DFT results

bare TiN(100), reaction [C5H7O2]* + Ru(EtCp)(dmpd) → dmpd* + [C5H7O2]Ru(EtCp)* (Ru(EtCp)(dmpd) = (2,4-dimethylpentadienyl)(ethylcyclopentadienyl)ruthenium) at a full inhibitor layer of acetylacetone (enol) (bound by Hacac → C5H7O2* + ½ H2; 3.4 per nm²), 1.78 nm² cell, gas at 10 Pa; transition-state theory on optB88-vdW//r²SCAN+rVV10 (remark: not checked against measurements; from a constrained structure, not a true saddle; its electronic state is in doubt; with estimated vibrations); log10 of the rate constant of the reaction from the adsorbed state in s⁻¹ (250 °C): -49.0
amorphous HfO2 surface with an OH density of 6.7 nm⁻², reaction O-H* + HfCp2Me2 → O-Hf(C5H5)Me2* + CpH (HfCp2Me2 = bis(cyclopentadienyl)dimethylhafnium) at a full inhibitor layer of aniline (bound by aniline + OH* → C6H6N* + H2O; 4.2 per nm²), less one molecule per cell,, supercell area 1.19 nm², p_gas = 10 Pa; transition-state theory on optB88-vdW//r²SCAN+rVV10 (remark: not checked against measurements; a surface atom is drawn up, over an unknown barrier; an unconfirmed saddle; one patch of a glass that a learned potential made; with estimated vibrations); log10 of the rate constant of the reaction from the adsorbed state in s⁻¹ (250 °C): -12.4
amorphous SiO2 surface with an OH density of 4.1 nm⁻², reaction O-H* + MoOCl4 → O-MoCl4(OH)*, supercell area 1.45 nm², p_gas = 10 Pa; transition-state theory on optB88-vdW//r²SCAN+rVV10 (remark: r2SCAN+rVV10 missed its lab check on sticking probabilities; one patch of a glass that a learned potential made; the slab has a lower form; with estimated vibrations); log10 of the rate constant of the reaction from the adsorbed state in s⁻¹ (250 °C): 6.4
Ru(0001) (clean surface), reaction Ta(NtBu)(NMe2)3 → Ta(NMe2)3* + NtBu* (Ta(NtBu)(NMe2)3 = (tert-butylimido)tris(dimethylamido)tantalum), supercell area 1.01 nm², p_gas = 10 Pa; transition-state theory on optB88-vdW//r²SCAN+rVV10 (remark: r2SCAN+rVV10 missed its lab check on sticking probabilities; crowded by its periodic images; with estimated vibrations); log10 of the rate constant of the reaction from the adsorbed state in s⁻¹ (250 °C): 5.8
amorphous Si3N4 with 4.3 NH2 and 4.3 NH per 100 Å² of surface, reaction Ru(dmbd)(CO)3 → RuC9H10O3(NH2)* (in which the surface's Si-N bond parts, with what it took from the surface in brackets; Ru(dmbd)(CO)3 = tricarbonyl(2,3-dimethylbutadiene)ruthenium), supercell area 1.16 nm², p_gas = 10 Pa; transition-state theory on ωB97M-V//r²SCAN+rVV10 (remark: r2SCAN+rVV10 missed its lab check on sticking probabilities; its edge-sharing tetrahedra may be unusually reactive; one patch of a glass that a learned potential made; the slab has a lower form; with estimated vibrations); log10 of the rate constant of the reaction from the adsorbed state in s⁻¹ (250 °C): -7.7
W(110) (clean surface), reaction [C6H13S]* + Hf(NMe2)4 → NMe2* + [C6H13S]Hf(NMe2)3 (Hf(NMe2)4 = tetrakis(dimethylamido)hafnium) at a full inhibitor layer of hexanethiol (bound by HexSH → C6H13S* + ½ H2; 6.1 per nm²), supercell area 1.48 nm², p_gas = 10 Pa; transition-state theory on rev-vdW-DF2//r²SCAN+rVV10 (remark: not checked against measurements; from a constrained structure, not a true saddle; with estimated vibrations); log10 of the rate constant of the reaction from the adsorbed state in s⁻¹ (250 °C): -105.5
a-Si2N2O with NH2, OH and NH surface densities of 1.7, 3.4 and 3.4 nm⁻², reaction N-H* + Si2H6 → N-SiH3* + SiH4, supercell area 1.18 nm², p_gas = 10 Pa; transition-state theory on HSE06-D3(BJ)//r²SCAN+rVV10 (remark: r2SCAN+rVV10 missed its lab check on sticking probabilities; its edge-sharing tetrahedra may be unusually reactive; one patch of a glass that a learned potential made; the slab has a lower form; with estimated vibrations); log10 of the rate constant of the reaction from the adsorbed state in s⁻¹ (250 °C): -3.9
amorphous Al2O3 surface with an OH density of 7.2 nm⁻², reaction [C4H12NSi]* + Mo(C6H6)2 → [C4H12NSi]Mo(C6H6)* + C6H6 at a full inhibitor layer of bis(dimethylamino)dimethylsilane (bound by SiMe2(NMe2)2 + H* → SiC4H12N* + C2H7N; 1.8 per nm²), less one molecule per cell,, supercell area 1.11 nm², p_gas = 10 Pa; transition-state theory on rev-vdW-DF2//r²SCAN+rVV10 (remark: not checked against measurements; an unconfirmed saddle; one patch of a glass that a learned potential made; the slab has a lower form; with estimated vibrations); log10 of the rate constant of the reaction from the adsorbed state in s⁻¹ (250 °C): -14.3
amorphous Ta2O5 surface with an OH density of 4.7 nm⁻², reaction O-H* + Ru(EtCp)(dmpd) → O-Ru(dmpd)* + EtCpH (Ru(EtCp)(dmpd) = (2,4-dimethylpentadienyl)(ethylcyclopentadienyl)ruthenium), supercell area 1.27 nm², p_gas = 10 Pa; transition-state theory on HSE06-D3(BJ)//r²SCAN+rVV10 (remark: r2SCAN+rVV10 missed its lab check on sticking probabilities; one patch of a glass that a learned potential made; the saddle may be that of another motion; the slab has a lower form; with estimated vibrations); log10 of the rate constant of the reaction from the adsorbed state in s⁻¹ (250 °C): -1.6
Mo(110) (clean surface), reaction pyrrole → NC4H4* + H* (by N-H scission), supercell area 1.12 nm², p_gas = 10 Pa; transition-state theory on optB88-vdW//r²SCAN+rVV10 (remark: r2SCAN+rVV10 missed its lab check on sticking probabilities; with estimated vibrations); log10 of the rate constant of the reaction from the adsorbed state in s⁻¹ (250 °C): 5.9
amorphous InGaZnO4 surface with an OH density of 6.9 nm⁻², reaction HfCl4 → HfCl4* (between the inhibitors) at a full inhibitor layer of (dimethylamino)trimethylsilane (bound by SiMe3(NMe2) + H* → SiC3H9* + C2H7N; 3.4 per nm²), less one molecule per cell,, supercell area 1.16 nm², p_gas = 10 Pa; transition-state theory on rev-vdW-DF2//r²SCAN+rVV10 (remark: not checked against measurements; from a constrained structure, not a true saddle; one patch of a glass that a learned potential made; the slab has a lower form; the top may be a constrained point on the way into the layer; with estimated vibrations); log10 of the rate constant of the reaction from the adsorbed state in s⁻¹ (250 °C): 7.9
Cu(111) (clean surface), reaction AlMe2(OiPr) → AlMe(OiPr)* + Me* (AlMe2(OiPr) = isopropoxodimethylaluminium) at a full inhibitor layer of acetylacetone (enol) (bound by Hacac → C5H7O2* + ½ H2; 2.7 per nm²), supercell area 1.48 nm², p_gas = 10 Pa; transition-state theory on optB88-vdW//r²SCAN+rVV10 (remark: not checked against measurements; from a constrained structure, not a true saddle; the inhibitors move aside, over an unknown barrier; the top may be a constrained point on the way into the layer; with estimated vibrations); log10 of the rate constant of the reaction from the adsorbed state in s⁻¹ (250 °C): 0.6
amorphous TiO2 surface with an OH density of 4.1 nm⁻², reaction MoO2Cl2 → MoO2Cl* + Cl*, supercell area 1.46 nm², p_gas = 10 Pa; transition-state theory on optB88-vdW//r²SCAN+rVV10 (remark: r2SCAN+rVV10 missed its lab check on sticking probabilities; one patch of a glass that a learned potential made; with estimated vibrations); log10 of the rate constant of the reaction from the adsorbed state in s⁻¹ (250 °C): 10.0
Si0.5Ge0.5(100)-(2×1), with one H on each dimer atom, reaction Si-H* + SiH2Cl2 → Si-Cl* + SiH3Cl, 1.22 nm² cell, gas at 10 Pa; transition-state theory on rev-vdW-DF2//r²SCAN+rVV10 (remark: this method missed its lab check on sticking probabilities; one random arrangement of the alloy; with estimated vibrations); log10 of the rate constant of the reaction from the adsorbed state in s⁻¹ (250 °C): -0.8
OH-terminated wz-CoO(0001), 5.7 bridge-bonded OH per nm², a model for cobalt's native oxide, reaction [C6H6N]* + Ru(EtCp)2 → EtCp* + [C6H6N]Ru(EtCp) (Ru(EtCp)2 = bis(ethylcyclopentadienyl)ruthenium) at a full inhibitor layer of aniline (bound by aniline + OH* → C6H6N* + H2O; 3.6 per nm²), less one molecule per cell,, supercell area 1.40 nm², p_gas = 10 Pa; transition-state theory on rev-vdW-DF2//r²SCAN+rVV10 (remark: not checked against measurements; from a constrained structure, not a true saddle; this method nearly closes the oxide's gap; with estimated vibrations); log10 of the rate constant of the reaction from the adsorbed state in s⁻¹ (250 °C): -17.5
clean (001) surface of C54-TiSi2, reaction Ru(acac)2(CO)2 → Ru(acac)2(CO)* + CO* (with further changes of bonds; Ru(acac)2(CO)2 = bis(acetylacetonato)dicarbonylruthenium), supercell area 1.57 nm², p_gas = 10 Pa; transition-state theory on optB88-vdW//r²SCAN+rVV10 (remark: r2SCAN+rVV10 missed its lab check on sticking probabilities; a lower path may exist; a lower, reacted state exists; includes a rearrangement of the surface; the adsorbed molecule has a nearly broken bond; the slab has a lower form; with estimated vibrations); log10 of the rate constant of the reaction from the adsorbed state in s⁻¹ (250 °C): -8.0